Calculated properties

A neutral gold-on-germanium antisite (next to 2 Au and 1 Ge) in Ba4Au5Ge3 [Cm, monoclinic] (36-site supercell, all Δμ = 0 relative to the elemental phases) was studied in GGA-PBEsol, where its formation energy equals 0.31 eV.
Within r²SCAN, a neutral aluminum-on-nickel antisite in Ir2CoNiAl4 [P4/mmm, tetragonal] (32-site supercell, all Δμ = 0 relative to the elemental phases) is found to have a formation energy of 1.40 eV.
A neutral sulfur-site vacancy in SnGe2STe2 [P3m1, trigonal] (24-site supercell, all Δμ = 0 relative to the elemental phases) was studied in MACE-MPA-0 (machine-learned potential), where its formation energy equals 1.37 eV.
A neutral Hg vacancy (next to 1 Se and 3 Te) in Hg2ZnSeTe2 [P3m1] (24-atom cell, from the pure elements) was studied in optB88-vdW (remark: doubtful: it includes the strain energy of another functional's geometry), where its formation energy equals 0.46 eV.
Within GAM, a neutral selenium-site vacancy (next to 1 Cu, 1 Sc and 2 Zr) in ScCuZrSe4 [Imma, orthorhombic] (28-site supercell, all Δμ = 0 relative to the elemental phases) (remark: doubtful: it includes the strain energy of another functional's geometry) is found to have a formation energy of 2.65 eV.
A neutral titanium-site vacancy (site 1 of 2) in Ti4V3C2N5 [P-1, triclinic] (28-site supercell, all Δμ = 0 relative to the elemental phases) was studied in HSE06 (remark: doubtful: it includes the strain energy of another functional's geometry), where its formation energy equals 3.73 eV.
A neutral copper-site vacancy in Pd2CuSn [P4/mmm, tetragonal] (32-site supercell, all Δμ = 0 relative to the elemental phases) was studied in OFR2 (remark: doubtful: it includes the strain energy of another functional's geometry), where its formation energy equals 0.36 eV.
A neutral N vacancy in SnN2 [Pa-3] (24-atom cell, Sn-rich) was studied in r²SCAN, where its formation energy equals 1.73 eV.
A neutral aluminum-site vacancy (8-fold site) in Ru2CuAl3 [P4/nmm, tetragonal] (24-site supercell, all Δμ = 0 relative to the elemental phases) was studied in r²SCAN, where its formation energy equals 2.42 eV.
Within LDA, a neutral oxygen-site vacancy (site 3 of 3) in SrPdPO5 [C2/c, monoclinic] (32-site supercell, all Δμ = 0 relative to the elemental phases) (remark: doubtful: it includes the strain energy of another functional's geometry) is found to have a formation energy of 4.11 eV.
A neutral magnesium-on-zirconium antisite in Mg2ZrO4 [Fd-3m, cubic] (28-site supercell, all Δμ = 0 relative to the elemental phases) was studied in HSE06 (remark: doubtful: it includes the strain energy of another functional's geometry), where its formation energy equals 8.44 eV.
Within r²SCAN, the neutral argon interstitial in Cs2NaVI6 [P-3m1, trigonal] (30-site supercell, all Δμ = 0 relative to the elemental phases) (remark: doubtful: the cells may be in different spin or electronic states, so their differences needn't come from the stated change) is found to have a formation energy of 0.05 eV.
A neutral palladium-site vacancy in YPd4P2 [P42/mnm, tetragonal] (28-site supercell, all Δμ = 0 relative to the elemental phases) was studied in GGA-PBEsol, where its formation energy equals 1.23 eV.
A neutral sulfur-site vacancy (site 1 of 4) in Hf3PtS4Se4 [Cm, monoclinic] (24-site supercell, all Δμ = 0 relative to the elemental phases) was studied in r2SCAN+rVV10 (remark: doubtful: it includes the strain energy of another functional's geometry), where its formation energy equals 1.97 eV.
A neutral tellurium-on-bromine antisite in a sheet of RhTeBr (36-site supercell, all Δμ = 0 relative to the elemental phases) was studied in r²SCAN (remark: doubtful: it includes the strain energy of another functional's geometry), where its formation energy equals 1.32 eV.
Within r2SCAN+D3(BJ), a neutral oxygen interstitial in LaAg2O4 [I41/a, tetragonal] (28-site supercell, all Δμ = 0 relative to the elemental phases) is found to have a formation energy of 3.65 eV.
Within r²SCAN, a neutral Ti-on-Cu antisite in CuTiO3 [P-1] (30-atom cell, from the pure elements) is found to have a formation energy of -6.06 eV.
Within HSE06, a neutral Cu vacancy in Ba2CuF6 [Cmce] (36-atom cell, from the pure elements) (remark: doubtful: it includes the strain energy of another functional's geometry) is found to have a formation energy of 5.65 eV.
A neutral hafnium-site vacancy (4-fold site) in a sheet of Hf2S3Te (36-site supercell, all Δμ = 0 relative to the elemental phases) was studied in optB88-vdW (remark: doubtful: it includes the strain energy of another functional's geometry), where its formation energy equals 6.01 eV.
A neutral antimony-site vacancy (site 3 of 7) in In2Ga5Sb7 [P1, triclinic] (28-site supercell, all Δμ = 0 relative to the elemental phases) was studied in r²SCAN, where its formation energy equals 2.55 eV.
A neutral Cu vacancy in Pd4CuIn [C2/m] (36-atom cell, from the pure elements) was studied in PET-MAD-S 1.6 (machine-learned potential), where its formation energy equals 1.17 eV.
Within MACE-MPA-0 (machine-learned potential), the neutral oxygen interstitial in Ca2YCu2 [P4/mbm, tetragonal] (30-site supercell, all Δμ = 0 relative to the elemental phases) is found to have a formation energy of -5.80 eV.
Within LDA, a neutral fluorine-site vacancy (next to 2 Y) in NaLiY2F8 [Cmcm, orthorhombic] (24-site supercell, all Δμ = 0 relative to the elemental phases) (remark: doubtful: it includes the strain energy of another functional's geometry) is found to have a formation energy of 7.39 eV.
A neutral N-on-C antisite in Hf4Ti2CN5 [P3m1] (48-atom cell, from the pure elements) was studied in LDA (remark: doubtful: it includes the strain energy of another functional's geometry), where its formation energy equals -2.32 eV.